r2SCAN on HSE06 geometries predicts that a Ni_Al center in wurtzite AlN (charge +1, spin 1, about C3v symmetry, nucleus: N with 1 Ni at 1.93 Å and 3 Al at 1.94 Å, 1.93 Å from the atom with the most spin) (remark: may be spin-contaminated; in a test radical the isotropic part was over 25% off the all-electron value) has an a_iso(¹⁴N) of 1.83 MHz and an axial part b of the ¹⁴N hyperfine interaction (A∥ = a_iso + 2b) of -3.36 MHz. DFT-r2SCAN predicts that a Si dangling bond (backed by three C) with added OH near the interface of Al2O3 on 4H-SiC(0001) (0.9 Å into the 4H-SiC from interface 1, the Si face, (0001), of 4H-SiC against Al2O3) (remark: one site in one model; the site was built around H, so may be tight; a lower structure may be missing; the passivant also bonds to other atoms; its depth differs with its charge; not checked against measurements) has an OH-radical binding energy (bound if >0), q = 0 before and after binding of 5.09 eV, a binding energy (positive if bound) relative to a free OH radical (Fermi level at the VBM of 4H-SiC) of 3.94 eV, a binding energy (positive if bound) relative to a free OH radical (Fermi level at mid-gap of 4H-SiC) of 5.09 eV and a binding energy (positive if bound) relative to a free OH radical (Fermi level at the CBM of 4H-SiC) of 4.61 eV. HSE06 on r2SCAN geometries predicts that an In atom (bonded to 5 O; 3.73 Å from the defect) at an O vacancy (charge +2; the missing O was bonded to 2 In, 1 Ga and 1 Zn; nearest metals In at 2.3 Å, In at 2.3 Å, Ga at 2.3 Å, Zn at 2.4 Å and Ga at 3.6 Å) in amorphous In-Ga-Zn oxide (In:Ga:Zn = 3:2:1) (remark: such values missed their lab check, which had only other elements; a learned potential made the glass; includes a lasting rearrangement of the glass) has a quadrupole coupling constant C_Q of ¹¹⁵In of -276 MHz. DFT-r2SCAN gives P-doped CdTe (F-43m, 9.0×10²⁰ cm⁻³, 6.25% of Te sites substituted) (periodic array of neutral dopants, at the undoped r2SCAN+rVV10 lattice) (remark: not checked against measurements) a mean linear strain ε_lin if the fixed-cell constraint were released of -0.700 %, a fractional lattice constant change divided by dopant number density of -7.75 Å3 and a calculated shift in band-gap energy when only the dopants' lattice strain is included of 0.068 eV. r2SCAN+rVV10 predicts that the etch step (*O)3Si(OH) + HCl(g) → (*O)2SiCl(OH) + *OH (HCl breaking the Si-O back bond) on α-quartz SiO2(10-10) with 7.6 vicinal silanols per 100 Å² (1.31 nm² cell) has a Si-Cl distance at the transition state (a bond that the reaction forms) of 2.37 Å, a O-H distance at the transition state (a bond that the reaction forms) of 0.99 Å, a scissile Cl–H bond length in the transition structure of 2.35 angstrom and a scissile Si–O bond length in the transition structure of 1.92 angstrom. binary-encounter-Bethe (BEB) theory on G0W0 levels//ωB97X-D3(BJ) gives gaseous AsHCl2 (name: dichloroarsine) (remark: not checked against measurements) a 12 eV total electron ionisation (EI) cross-section of 0.248 Å², a 15 eV total electron ionisation (EI) cross-section of 1.78 Å², a 20 eV total electron ionisation (EI) cross-section of 4.62 Å², a 30 eV total electron ionisation (EI) cross-section of 8.28 Å², a 50 eV total electron ionisation (EI) cross-section of 10.9 Å² and a 70 eV total electron ionisation (EI) cross-section of 11.1 Å². HSE06 on r2SCAN geometries gives an O atom (bonded to 1 In and 2 Ga; to 1 In and 3 Ga without the defect; 1.79 Å from the defect) at an O vacancy (charge +2; the missing O was bonded to 3 Ga; nearest metals Ga at 1.8 Å, Ga at 2.1 Å, Ga at 2.8 Å, In at 3.1 Å and Ga at 3.5 Å) in amorphous In-Ga-O with In:Ga = 1:2 (remark: such values missed their lab check; a learned potential made the glass) an oxygen-17 quadrupolar coupling C_Q of 4.61 MHz. ωB97M-V/C-PCM//B3LYP-D4 predicts that the reaction in which HF2⁻, accompanied by NH4⁺, splits the Si–N bond of the silicon nitride model fragment Si(NHSiH3)F2-NHSiH3 in an aqueous medium (3 further explicit waters, etchant at 1 mol/L, its parts already together, an alternative to the lowest path found, associative path) (remark: this method missed its lab check; ωB97M-V's Si-N barriers are far below those from measured etch rates) has an activation free energy at 25 °C (largest rise from the reactants or any earlier minimum) of 38.4 kJ mol⁻¹.